Simulation summary

We ran r2SCAN meta-GGA on Na2CdSnS4 (space group I-4) and found that its ε(0) is 7.2.

We ran DFT (PBEsol) on SnSiO4 (space group C2221) and found that its ε(0) is 5.5.

We ran r2SCAN meta-GGA on CdPbO3 (space group R-3) (in the unit cell of CdSnO3) (remark: doubtful) and found that its ε(0) is 12.4.

When Al5P2As3 (space group I-4m2) (-2% (110) biaxial strain) is calculated with r2SCAN meta-GGA, the ε(0) is 9.8.

When YWN3 (space group R3c) (at 2.5 GPa) is calculated with r2SCAN meta-GGA, the ε(0) is 67.5.

When LiNaSO4 (space group I-4) is calculated with r2SCAN meta-GGA, the ε(0) is 4.4.

We ran r2SCAN meta-GGA on La3NOS2 (space group C2/m) (+0.75% shear deformation between [100] and [010]) and found that its ε(0) is 17.8.

When PbB2SnO6 (space group R-3) (uniaxially strained by +2% along [0001]) is calculated with r2SCAN meta-GGA, the ε(0) is 14.9.

We ran r2SCAN meta-GGA on orthorhombic ZnGeN2 (space group Pna21) (+0.75% biaxial strain in the (001) plane) and found that its ε(0) is 10.2.

When BeAl2Te3Se (space group P1) (-3% uniaxial strain along [100]) is calculated with DFT (PBEsol), the ε(0) is 10.2.

When NaLa2TaO6 (space group P21/c) is calculated with DFT (PBEsol), the ε(0) is 28.0.

We ran r2SCAN meta-GGA on Rb2TiCl6 (space group P-3m1) (in the unit cell of Cs2TiCl6) and found that its ε(0) is 10.0.

When TeO3 (space group R-3c) (-4.5% biaxial strain in the (11-20) plane) is calculated with r2SCAN meta-GGA, the ε(0) is 12.2.

When ScAgSeTe (space group R-3m) (at 0.5 GPa) is calculated with DFT (PBEsol) (remark: doubtful), the ε(0) is 25.9.

When MgAl2O4 spinel (+2% [110] uniaxial strain, lateral dimensions fixed) is calculated with DFT (PBEsol), the ε(0) is 8.7. In experiments on unstrained MgAl2O4 (spinel, Fd-3m), the static permittivity is 8.6 (ceramic, plasma-sprayed free-standing coating, at 10 kHz).

We ran r2SCAN meta-GGA on LaScIn2O6 (space group R-3) (+0.8% uniaxial strain along [11-20]) and found that its ε(0) is 15.5.

When In3GaTeSeS2 (space group Pm) is calculated with DFT (PBEsol) (remark: doubtful: it relaxed to a cell whose proportions differ from the given one's by over 8%), the ε(0) is 26.0.

We ran DFT (PBEsol) on CsRbThBaS4 (space group P2/m) and found that its ε(0) is 12.0.

We ran DFT (PBEsol) on YCuOSe (space group P4/nmm) (at 5 GPa) and found that its ε(0) is 16.9.

We ran DFT (PBEsol) on SrCa3S4 (space group P4/mmm) (+1.5% [110] uniaxial strain, lateral dimensions fixed) and found that its ε(0) is 12.8.

When CsKLi2Se2 (space group P4mm) is calculated with DFT (PBEsol), the ε(0) is 8.9.

We ran r2SCAN+D3(BJ) on HfSn2O6 (space group P-31m) (+2.4% uniaxial strain along [0001]) and found that its ε(0) is 16.1.

We ran r2SCAN meta-GGA on Mg2CdHgTe4 (space group I-4) and found that its ε(0) is 10.8.

We ran DFT (PBEsol) on SrCaB4C4 (space group I422) (remark: doubtful) and found that its ε(0) is 21.7.

When SrTa2O6 (space group C2/m) is calculated with DFT (PBEsol), the ε(0) is 13.0. In the lab, SrTa2O6 (phase not stated) shows a static permittivity of 110.

We ran DFT (PBEsol) on CsRbLi2S2 (space group P4mm) and found that its ε(0) is 8.8.

When ScTaO4 (space group I-4m2) is calculated with DFT-LDA, the ε(0) is 26.3.

When Mg5CdHfO8 (space group Immm) is calculated with DFT (PBEsol), the ε(0) is 14.4.

We ran r2SCAN meta-GGA on Rb2Mg3SiAs4 (space group C222) and found that its ε(0) is 11.9.

We ran r2SCAN+D3(BJ) on Sr2Ag2AsPO8 (space group Amm2) and found that its ε(0) is 10.6.

When PbZn3TeSe2S (space group Pm) is calculated with DFT (PBEsol), the ε(0) is 13.3.

We ran r2SCAN+D3(BJ)-ATM on Sr2ZrTiO6 (space group Pm) and found that its ε(0) is 8.9.